{"compound": "BaPSe3", "space_group": "P2_1/c", "system": "+0.8% uniaxial strain along [001]", "method": "DFT-PBE", "maximum first-shell P–neighbour separation r_max [angstrom]": 2.273, "⟨ε_⊥⟩ [%]": -0.274}
{"compound": "In5P3Sb2", "space_group": "Cm", "system": "+1.2% biaxial strain in the (001) plane", "method": "DFT-PBEsol", "maximum first-shell P–neighbour separation r_max [angstrom]": 2.603, "strain component in the direction normal to (001) [%]": -1.119}
{"compound": "β-zinc metaphosphate", "system": "+1% uniaxial strain along [010]", "method": "DFT-PBEsol", "maximum first-shell P–neighbour separation r_max [angstrom]": 1.614, "⟨ε_⊥⟩ [%]": -0.208}
{"compound": "In3P2As", "space_group": "Cm", "system": "-2% biaxial strain in the (001) plane", "method": "DFT-PBEsol", "maximum first-shell P–neighbour separation r_max [angstrom]": 2.564, "strain component in the direction normal to (001) [%]": 1.471}
{"compound": "LiPS3", "space_group": "C2/m", "system": "+1% uniaxial strain along [010]", "method": "DFT-PBE", "maximum first-shell P–neighbour separation r_max [angstrom]": 2.157, "⟨ε_⊥⟩ [%]": -0.283}
{"compound": "α-tungsten diphosphide", "system": "+2% uniaxial strain along [001]", "method": "DFT-PBEsol", "maximum first-shell P–neighbour separation r_max [angstrom]": 2.799, "⟨ε_⊥⟩ [%]": -0.576}
{"compound": "SiPBr", "space_group": "Ima2", "system": "+3% uniaxial strain along [001]", "method": "PBE+D3(BJ)", "maximum first-shell P–neighbour separation r_max [angstrom]": 2.156, "⟨ε_⊥⟩ [%]": -1.129}
{"compound": "TaCrP8", "space_group": "C2", "system": "-1% biaxial strain in the (001) plane", "method": "DFT-PBEsol", "maximum first-shell P–neighbour separation r_max [angstrom]": 2.472, "strain component in the direction normal to (001) [%]": 0.370}
{"compound": "TaNbP2", "space_group": "Imm2", "system": "+2.25% uniaxial strain along [010]", "method": "DFT-PBE", "maximum first-shell P–neighbour separation r_max [angstrom]": 2.557, "⟨ε_⊥⟩ [%]": -0.717}
{"compound": "Ga2PAs", "space_group": "Pm", "system": "-1.2% biaxial strain in the (010) plane", "method": "DFT (LDA)", "maximum first-shell P–neighbour separation r_max [angstrom]": 2.361, "strain component in the direction normal to (010) [%]": 0.706}
{"compound": "Sc3RuIr2P3", "space_group": "Amm2", "method": "DFT-PBEsol", "maximum first-shell P–neighbour separation r_max [angstrom]": 2.709}
{"compound": "Al4P3As", "space_group": "Amm2", "method": "DFT-r2SCAN", "maximum first-shell P–neighbour separation r_max [angstrom]": 2.393}
{"compound": "In2Al3P5", "space_group": "Imm2", "system": "+1% biaxial strain in the (100) plane", "method": "DFT-PBEsol", "maximum first-shell P–neighbour separation r_max [angstrom]": 2.557, "strain component in the direction normal to (100) [%]": -0.654}
{"compound": "Mg2Zn2Si4P3N5", "space_group": "P1", "system": "-2% uniaxial strain along [100]", "method": "DFT-PBE", "maximum first-shell P–neighbour separation r_max [angstrom]": 2.424, "⟨ε_⊥⟩ [%]": 0.591}
{"compound": "InAlPAs", "space_group": "Pmm2", "method": "DFT-PBE", "maximum first-shell P–neighbour separation r_max [angstrom]": 2.579}
{"compound": "MnP-type FeP", "space_group": "Pnma", "system": "-3% biaxial strain in the (010) plane", "method": "DFT-PBE", "maximum first-shell P–neighbour separation r_max [angstrom]": 2.580, "strain component in the direction normal to (010) [%]": 3.190}
{"compound": "Nb3AsP2", "space_group": "Cm", "system": "+2.25% biaxial strain in the (001) plane", "method": "DFT-PBE", "maximum first-shell P–neighbour separation r_max [angstrom]": 2.609, "strain component in the direction normal to (001) [%]": -1.744}
{"compound": "V5P4Br4", "space_group": "Cm", "system": "-1% biaxial strain in the (001) plane", "method": "DFT-PBE", "maximum first-shell P–neighbour separation r_max [angstrom]": 2.621, "strain component in the direction normal to (001) [%]": 0.482}
{"compound": "Hg4PbSiP4", "space_group": "Amm2", "method": "DFT-PBEsol", "maximum first-shell P–neighbour separation r_max [angstrom]": 2.166}